Simulation summary

Within py-sc-fermi, on r2SCAN's energies with HSE06's band edges, tetragonal ZnDyAsO (P4/nmm, no. 129) is found to have a Fermi level relative to the VBM at 300 K of -0.05 eV, a log10 of the free hole concentration in cm⁻³ at 300 K of 20.4 and a log10 of the dissolved p-type dopant concentration in atoms/cm³ of 20.4.

inverse spinel SnZn2O4 (Imma, no. 74) was studied in py-sc-fermi, on r2SCAN's energies with HSE06's band edges, where its Fermi level relative to the VBM at 300 K equals 1.03 eV, its log10 of the free hole concentration in cm⁻³ at 300 K equals 3.2 and its log10 of the dissolved p-type dopant concentration in atoms/cm³ equals 19.2.

Within py-sc-fermi, on r2SCAN's energies with HSE06's band edges, triclinic SnTi4O10 (P-1, no. 2) is found to have a Fermi level relative to the VBM at 300 K of 0.81 eV and a log10 of the free hole concentration in cm⁻³ at 300 K of 6.3.